{"compound": "trigonal PdLiRbF6", "space_group": "P312, trigonal", "method": "LDA", "theoretical energy gap [eV]": 2.3}
{"compound": "IrCo7", "space_group": "R-3m", "method": "r2SCAN", "theoretical energy gap [eV]": 0.0}
{"compound": "FeNiGe", "space_group": "P63/mmc", "system": "(11-20) surface, 8.0 Å film", "method": "N12", "remark": "not the ground state", "theoretical energy gap [eV]": 0.0}
{"compound": "orthorhombic AuURbSe3(110) surface", "space_group": "Cmcm, orthorhombic", "system": "d_slab = 11.9 Å", "method": "LDA", "theoretical energy gap [eV]": 0.0}
{"compound": "trigonal Y3AsS2(11-20) surface", "space_group": "P-3m1, trigonal", "system": "d_slab = 5.9 Å", "method": "r2SCAN", "theoretical energy gap [eV]": 0.0}
{"compound": "Mo2RuTe4", "space_group": "P-1", "system": "(001) surface, 14.1 Å film", "method": "SCAN+rVV10", "theoretical energy gap [eV]": 0.2}
{"compound": "filled β-Mn-type Pd2Mo3N(001) surface", "system": "d_slab = 10.2 Å", "method": "r2SCAN", "theoretical energy gap [eV]": 0.0}
{"compound": "monoclinic ordered K1.5Na1.5Sb", "space_group": "Cm, monoclinic", "method": "HSE06", "theoretical energy gap [eV]": 1.0}
{"compound": "BaSeAs2O8", "space_group": "C2/m", "method": "PBEsol", "theoretical energy gap [eV]": 2.2}
{"compound": "rhombohedral BiInSe2", "space_group": "R-3m, rhombohedral", "method": "optB86b-vdW", "theoretical energy gap [eV]": 0.0}
{"compound": "orthorhombic GaFe12Ge3", "space_group": "Imm2, orthorhombic", "method": "PBEsol", "theoretical energy gap [eV]": 0.0}
{"compound": "rhombohedral BiInCs2I6(10-10) surface", "space_group": "R-3, rhombohedral", "system": "d_slab = 7.7 Å", "method": "BEEF-vdW", "theoretical energy gap [eV]": 1.7}